Simulation summary

At the r2SCAN+rVV10 level, a t-ZrO$_2$ (110) slab in vacuum (P42/nmc, 6 cation layers) (indexed on a 3.6 × 3.6 × 5.2 Å cell, with 1 × (3 O replaced by 2 N) on each face per 26 Å² cell) (remark: not checked against measurements; it may have no barrier to the lower form; only metastable) shows an interlayer relaxation between cation layers 1 and 2 relative to the bulk (numbered from the surface with the higher vacuum level) of -2.7 %, an interlayer relaxation between cation layers 2 and 3 relative to the bulk (numbered from the surface with the higher vacuum level) of 0.6 %, an interlayer relaxation between cation layers 3 and 4 relative to the bulk (numbered from the surface with the higher vacuum level) of -0.1 %, an interlayer relaxation between cation layers 4 and 5 relative to the bulk (numbered from the surface with the higher vacuum level) of 0.4 % and an interlayer relaxation between cation layers 5 and 6 relative to the bulk (numbered from the surface with the higher vacuum level) of -9.0 %. According to r2SCAN+rVV10, a free-standing (100) film of 10 cation layers cut from tetragonal (P42/nmc) Hf0.5Zr0.5O2 (indexed on a 3.6 × 3.6 × 5.2 Å cell, Hf and Zr in alternate planes, bare) (remark: this method missed its lab check; it may have no barrier to the lower form; only metastable) has a deviation of the cation interplanar spacing d_1,2 from its bulk value (planes indexed from the surface, averaged over the two film surfaces) of -16.3 %, a deviation of the cation interplanar spacing d_2,3 from its bulk value (planes indexed from the surface, averaged over the two film surfaces) of 9.7 %, a deviation of the cation interplanar spacing d_3,4 from its bulk value (planes indexed from the surface, averaged over the two film surfaces) of -2.2 %, a deviation of the cation interplanar spacing d_4,5 from its bulk value (planes indexed from the surface, averaged over the two film surfaces) of 1.1 % and a deviation of the cation interplanar spacing d_5,6 from its bulk value (planes indexed from the surface, averaged over the two film surfaces) of 0.0 %.